Calculated properties

Al2Cu [I4/mcm], Ti_Al-N_i pair, θ-type cell of 96 sites, r = 3.74 Å, 1 common host neighbour, 4 Al around N | RPBE on rescaled r2SCAN geometries (remark: not checked against measurements) | E_bind (> 0 attractive, < 0 repulsive) 0.031 eV
clean (100) surface of silicon with p(2×2) ordering of buckled dimers, Hf atom (bonded to 4 N, and to 2 Si of the surface) of intact adsorbed Hf(NEtMe)4, θ = 0.42 nm⁻² | HSE06 ΔSCF on r2SCAN+rVV10 geometries (remark: not checked against measurements; less sure, as electrons probably drifted into a level that the hole pulls down; less sure for a transition metal in a compound) | chemical shift of the Hf 4f7/2 binding energy relative to hafnium bonded to 4 nitrogen atoms in gaseous tetrakis(ethylmethylamido)hafnium 1.02 eV
amorphous oxide of In and Zn in the atomic ratio 2:1, nearest metal to an H on metal at an O vacancy holding one H (charge -1; with two electrons trapped on metals) | LAK ΔSCF on r2SCAN geometries (remark: not checked against measurements; a learned potential made the glass; most sites may ionize in a larger cell; some sites aren't minima in HSE06; some sites include a lasting rearrangement of the glass; most sites are probably less stable than at charge +1) | site-to-site variation (1σ) in the In 3d core-level shift across the 12 sites where the atom in question is In 0.20 eV | site-to-site variation (1σ) in the Zn 2p core-level shift across the 8 sites where the atom in question is Zn 0.13 eV
clean h-La2O3(0001) surface, ordered monolayer of the sulfonic acid C12H26O3S (R-SO3H → RSO3* + H*, R = dodecyl, H* on a surface anion), 2.99 molecules/nm², 2 per cell | rev-vdW-DF2 (remark: this kind of calculation missed its lab check; includes a rearrangement of the surface) | film thickness from the topmost atom of the uncoated substrate to the topmost atom of the monolayer, ignoring hydrogen 10.7 Å
monoclinic ZrO2, C_O–Ge_Zr center, charge -1, spin 1/2, on the O site with 4 Zr at a mean 2.21 Å, about C1 symmetry, nucleus: Zr with 6 O at 2.02 to 2.34 Å and 1 C at 2.32 Å, 2.32 Å from the atom with the most spin | DD-PBE0 on HSE06 geometries (remark: this charge is never the stable one; the isotropic part lacks core polarization) | ⁹¹Zr dipolar hyperfine term T (A∥ = a_iso + 2T) -3.87 MHz
the reaction (CH3)2NNH2* → CH3N(CH2)NH2* + H* on Ru(0001) precovered with 3.1 Me-amd per nm², 1.59 nm² cell, Me-amd: N,N'-dimethylacetamidinate | rev-vdW-DF2 (remark: this method missed its lab check on clean surfaces' barriers) | transition-state energy relative to the adsorbed reactant 0.56 eV
the gas-phase ion-pair formation e⁻ + In(NMe2)3 → In(NMe2)2⁻ + NMe2⁺ (rearranged) + e⁻ | ωB97M-V//ωB97X-D3(BJ) (remark: not checked against measurements) | thermochemical threshold E_th(0 K) 6.07 eV
an O vacancy near the interface of amorphous ZrO2 on amorphous Al2O3, 0.1 Å into the amorphous Al2O3 from interface 1, at a site bonded to 2 Al + 1 Zr | hybrid DFT (HSE06) (remark: one site in one model) | M_tot (spin) for charge state 0 0.00 μ_B | minimum Al–Al distance across the vacancy (q = 0) 2.61 Å
bare NiSi(010), in the setting Pnma, whose b is the shortest axis, O atom (bonded to H and Si, and to Si of the surface) of intact adsorbed SiMe3(OH), coverage 0.89 per nm² | RPBE ΔSCF on r2SCAN+rVV10 geometries (remark: not checked against measurements; the thin slab distorts; the surface is metastable, as it has a lower form) | core-level O 1s binding-energy shift (relative to O bonded to H and Si in gaseous SiMe3(OH), after adding the adsorbate-free surface's work function) -0.13 eV
SiH3N(CH3)2* splitting into N(CH3)2* and SiH3* on the (112) facet of tetragonal WSi2, Si-terminated, with 18.5 W per nm² preadsorbed, surface cell area 1.24 nm² | harmonic transition-state theory on rev-vdW-DF2 (remark: this method missed its lab check on clean surfaces' barriers; the barrier may be too high, as the path starts above the reactants' lowest state; the layer is metastable; may be too fast, as any rise to the separated fragments isn't counted; further bonds break past the saddle) | log10 of the reaction probability per gas-surface collision at 300 °C 0.0
ordered Hf0.5Zr0.5O2 [Pc], La_Zr–Sc_Hf center, polar orthorhombic phase, Hf and Zr in alternate (001) planes, charge 0, atom: O with 1 O at 1.49 Å, 1 Sc at 2.14 Å, 1 Zr at 2.15 Å and 1 La at 2.55 Å, 2.1 Å from the defect | HSE06 ΔSCF on r2SCAN geometries (remark: such values missed their lab check) | O 1s core-level shift relative to the same site in the perfect crystal 3.23 eV | O 1s core-level binding energy shift relative to the average over O sites in the perfect crystal 3.00 eV
W-site-doped 2H-WSe2 (P63/mmc) with an atomic ratio V/(W + V) of 4.17% (6.7×10²⁰ cm⁻³), layered bulk, neutral dopants in a periodic supercell, undoped r2SCAN+rVV10 lattice parameters, without SOC | r2SCAN on r2SCAN+rVV10 geometries (remark: not checked against measurements; the sampled k-points may miss some valleys) | penetration of the Fermi level into the valence band of the impurity-free host with as many holes in a uniform negative background 0.293 eV
Cu [Fm-3m], ordered alloy formed by replacing 1 out of every 16 Cu atoms with Os, neutral Cu15Os cell with Im-3m symmetry, [110] tension, lateral contraction and shears free to relax | RPBE | true tensile stress at 8.8% strain 4.15 GPa | true tensile stress at 10% strain 3.58 GPa
α-quartz SiO2 [P3221], Al on Si's site next to interstitial Na, charge +1, spin 1/2, about C1 symmetry, nucleus: Al with 4 O at 1.68 to 1.81 Å, part of the defect, 1.81 Å from the atom with the most spin | DD-PBE0 on HSE06 geometries (remark: HSE06, which gave the structure, may spread the hole too far) | ²⁷Al quadrupolar coupling constant 14.0 MHz | local spin population from Voronoi analysis -0.013 electrons
P-doped silica glass (PSG, atomic P/Si = 1/8, Si32P4O74 supercell), reaction Si-O + CH3OH → Si-OCH3 + H-O of one molecule with one Si-O bond, one bond chosen as representative, 1.61 Å long, coordination 4 O at the attacked Si and 2 Si at the leaving O, angle at that O 132° | r2SCAN+rVV10 (remark: this method missed its lab check on reaction energies; the glass is a bond-switching model) | Gibbs free energy of reaction at 25 °C with each gas at 1 bar 1.24 eV | Gibbs free energy of reaction at 400 °C with each gas at 1 bar 1.93 eV | Gibbs free energy of reaction at 900 °C with each gas at 1 bar 2.78 eV
surface reaction COOH_ads → CO2_ads + H_ads on single-crystal Rh(100) | harmonic transition-state theory on r2SCAN+rVV10//rev-vdW-DF2 (remark: the same calculation in rev-vdW-DF2 missed its lab check on barriers) | decadic logarithm of the forward rate coefficient in s⁻¹ at 200 °C 3.1 | decadic logarithm of the forward rate coefficient in s⁻¹ at 300 °C 5.0 | decadic logarithm of the forward rate coefficient in s⁻¹ at 400 °C 6.3 | log10 of the reverse rate constant in s⁻¹ at 300 °C, per site at unit coverages 3.7
Zn-substituted BaZrO3 perovskite (1 Zn replacing Zr, 1 O vacancy, 8-f.u. cell), stress-free monoclinic Cm phase, most stable ordering found, pseudocubic frame with a ≤ b ≤ c | DFT (LDA) (remark: not checked against measurements) | unit-cell dimension a 4.127 Å | b 4.127 Å | c-axis length 4.138 Å | V_f.u. 70.49 Å^3 | mean interoctahedral B–X–B bond angle 169.5 ° | largest absolute difference between a cell angle and 90° 0.1 °
SiF(OH)3 + H2O → Si(OH)4 + HF TS (protolysis, gas phase), reaction path with spin multiplicity 1 | ωB97X-D3(BJ) | bond-breaking Si···F distance 2.05 Å | MBO(Si–F) for the breaking bond 0.49 | bond-breaking H···O distance 1.08 Å | MBO(H–O) for the breaking bond 0.67 | forming Si–O bond length 1.80 Å | Mayer bond order of the forming Si-O bond 0.78
AlSb, Au_Al defect, at the chemical-potential limit giving the lowest formation energy, Δμ(Au) = -0.42 eV, Δμ(Al) = -0.48 eV (elemental references) | r2SCAN+rVV10 with HSE06 band edges (remark: not checked against measurements) | formation energy (charge 0, Fermi level at VBM) 1.81 eV | formation energy (charge -1, Fermi level at VBM) 2.41 eV | formation energy (charge -2, Fermi level at VBM) 3.41 eV | defect formation energy with E_F halfway between the VBM and CBM 1.53 eV
a bilayer of boron phosphide on MoSSe (Se-Mo-S from the bottom) sliding from AbA Ba to AbA Cb stacking, sites lettered from the bottom, anions in capitals, strained to a common lattice | DFT (LDA) (remark: not checked against measurements; the LDA lacks long-range dispersion) | interlayer binding energy (in AbA Cb stacking) 14.05 meV/Å²
intermediate complex in the ligand exchange NbF5 + In(CH3)3 → Nb(CH3)F4 + In(CH3)2F in the gas phase, S = 0, new bonds formed and old bonds not yet broken | ωB97M-V//ωB97X-D3(BJ) (remark: not checked against measurements) | 298 K enthalpy referenced to the isolated reactants -60.0 kJ mol⁻¹
interstitial H near SiO2 on Si-strained Si0.75Ge0.25(110), Si0.75Ge0.25 side of interface 1, 0.3 Å in, coordinated by 2 Si when charged +1 and by 1 Si when charged -1 | TASK (remark: one site in one model; a metastable level in HSE06; its rebonding leaves an atom further out short of a bond; the same calculation in HSE06 missed its lab check) | E_t − E_v (+1/0), Si0.75Ge0.25 0.60 eV | E_t − E_v (0/-1), Si0.75Ge0.25 0.05 eV
HfO2 on (001)-oriented Si, Si atom (bonded to 2 O at 1.63 to 1.64 Å and 2 Si at 2.33 Å; bonded to the added O; 0.6 Å into the Si from the interface) at a Si dangling bond (backed by two Si and one O) with added OH (charge 0; 0.4 Å into the amorphous HfO2 from the interface) in a stack | PBEsol ΔSCF on HSE06 geometries (remark: atoms' shifts narrowly missed their lab check; one small model of the interface; the frozen core made Si's shifts 12% too large in test molecules) | ΔE_B(Si 2p) relative to the same atom in the defect-free system 0.39 eV | Si 2p core-level shift in the initial-state approximation, with respect to the same atom in the absence of the defect 0.28 eV | final-state term of ΔE_B(Si 2p) relative to the same atom in the defect-free model 0.11 eV
single tungsten adatom at the B-type step edge, with its triangular microfacet, on iridium (111) | DFT-PBEsol (remark: the adatom is metastable, as it's lower once it enters or rearranges the surface) | energy at the lower step edge relative to the terrace -1.129 eV
MgO, Ti_Mg–Va_Mg center, charge +1, spin 1/2, about Cs symmetry, nucleus: O with 5 Mg at 2.01 to 2.05 Å, 3.05 Å from the atom with the most spin | hybrid DFT (HSE06) (remark: HSE06, which gave the structure, may spread the hole too far) | Fermi contact hyperfine coupling a_iso of ¹⁷O -3.80 MHz | ¹⁷O dipolar hyperfine coupling T (A∥ = a_iso + 2T) -6.61 MHz | ¹⁷O quadrupole coupling constant 0.96 MHz | η_EFG 0.83 | local spin population from Voronoi analysis 0.038 electrons | local s-channel spin population (PAW-sphere projection) 0.001 electrons
zircon-type ZrSiO4, Be_Si defect | DD-RSH-CAM | 0–0 transition energy for electron capture starting from charge state -1 5.13 eV | reorganization energy for electron capture by the q = -1 defect 1.69 eV | mean phonon energy E_ph for capture of an electron by the -1 charge state 65 meV | lower bound to the Huang-Rhys S factor for electron capture at a centre in charge state -1 26.1 | classical energy barrier to non-radiative electron capture by the defect in charge state -1 1.75 eV | E_em (radiative e⁻ capture, initial charge -1) 3.44 eV
bare Co(0001), ordered monolayer of the carboxylic acid C19H38O2 (R-COOH → RCOO* + ½ H2, R = octadecyl), 5.44 molecules per nm², 2 per cell | r2SCAN+rVV10 on rev-vdW-DF2 geometries (remark: this kind of calculation missed its lab check; such changes were mostly too negative) | change in work function after coating (Δφ) -1.61 eV
an extra Au atom in amorphous Si2N2O, charge +1, Fermi level at mid-gap, mean over cells' lowest sites | r2SCAN+rVV10 on r2SCAN geometries (remark: not checked against measurements; a learned potential made the glass) | solution energy relative to bulk Au 2.57 eV | dissolution energy with respect to a free Au atom -1.25 eV
HfO2 [Pca21], Li on Hf's site | DD-RSH-CAM (remark: the carriers may be the host's own; a charge may not be stable) | ε(3+/+) − E_v 1.41 eV | E_c − ε(3+/+) 5.71 eV
tetragonal (P42/nmc) HfO2 with Ba on 6.25% of the cation sites and compensating vacancies on 3.12% of the O sites, clamped to the polar phase's (111) plane at 0% biaxial strain, in its own lowest orientation, one quasi-random Hf30Ba2O62 cell | r2SCAN+rVV10 (remark: not checked against measurements; the tetragonal cell is distorted, and is tetragonal only on average) | pseudocubic short-axis length 5.084 Å | length of the middle pseudocubic axis 5.154 Å | longest edge of the pseudocubic cell 5.181 Å
amorphous Si2N2O with NH2 (1.7 nm⁻²), OH (3.4 nm⁻²) and NH (3.4 nm⁻²), after adsorption of HCl at 5.1 nm⁻², 1.18 nm² surface cell | HSE06//r2SCAN+rVV10 (remark: a rebuilt layer, which a real surface needn't reach; one patch of a glass that a learned potential made; the starting surface has a lower form) | E_v of the slab's upper half relative to E_vac -7.42 eV | conduction band minimum of the slab's upper half relative to vacuum -1.52 eV
Ge(100)-(2×1), with one H on each dimer atom, N atom (in C8H24N4Ta; bonded to 2 C and Ta; N-C 1.45 Å, N-Ta 1.95 Å) of the adsorbed product of the step Ge-H* + Ta(NMe2)5 → Ge-Ta(NMe2)4* + HNMe2, coverage 0.78 per nm² | r2SCAN+rVV10 (remark: the product may have lower forms) | perpendicular height above the outermost heavy atom of the adsorbate-free substrate 3.5 Å